DFT results

potassium tetrasilicate (K$_{2}$Si$_{4}$O$_{9}$) [C2, #5] by r2SCAN -> theoretical density 2.31 g/cm³, energy above the convex hull of competing phases 22 meV per atom, E$_{coh}$ 5.90 eV/atom [experimental value: K2Si4O9 (phase not stated): density = 2.335 g/cm³]
ordered Hf$_{0.5}$Ti$_{0.5}$ [P-6m2, #187] by r2SCAN -> theoretical density 9.40 g/cm³, energy above the convex hull of competing phases 68 meV per atom, DOS at the Fermi level 0.74 per eV per atom
Sn$_{2}$P$_{2}$BrCl [P2$_{1}$, #4] by r2SCAN+rVV10 -> theoretical density 4.30 g/cm³, E$_{coh}$ 3.28 eV/atom
Hf$_{2}$ZnN$_{3}$ [R3m, #160] by PBEsol -> theoretical density 10.94 g/cm³, DOS at the Fermi level 0.19 per eV per atom
YHCl [P4/nmm] by r2SCAN+rVV10 -> theoretical density 4.12 g/cm³, energy above the convex hull of competing phases 220 meV per atom, E$_{coh}$ 4.14 eV/atom, DOS at the Fermi level 0.31 per eV per atom
Sr$_{2}$H$_{6}$BI [R3m, #160] by r2SCAN -> theoretical density 2.97 g/cm³, E$_{coh}$ 3.19 eV/atom
SnNi$_{2}$Tm [Fm-3m, #225] by r2SCAN -> theoretical density 10.45 g/cm³, energy above the convex hull of competing phases 48 meV per atom, DOS at the Fermi level 0.63 per eV per atom
RbPo2 [I4/mmm] by r2SCAN+rVV10 -> theoretical density 6.32 g/cm³, E$_{coh}$ 2.51 eV/atom, DOS at the Fermi level 0.331 per eV per atom
NbBaO$_{2}$N [P4mm, #99] by PBEsol -> theoretical density 6.47 g/cm³
AgIF4 [I4/mcm] by r2SCAN+rVV10 -> theoretical density 5.34 g/cm³, energy above the convex hull of competing phases 82 meV per atom, E$_{coh}$ 2.73 eV/atom
PbGeS$_{3}$ [P2$_{1}$/c, #14] by r2SCAN -> theoretical density 4.17 g/cm³, energy above the convex hull of competing phases 61 meV per atom, E$_{coh}$ 3.60 eV/atom [experimental value: PbGeS3 (monoclinic, P21/c): density = 5.05 g/cm³]
He$_{2}$MgNiF$_{6}$ [R-3, #148] by r2SCAN+U -> theoretical density 3.21 g/cm³, energy above the convex hull of competing phases 57 meV per atom